Calculated properties

CaGd$_{2}$Te$_{4}$ in #10 by r2SCAN+rVV10 -> formation energy -1.71 eV atom⁻¹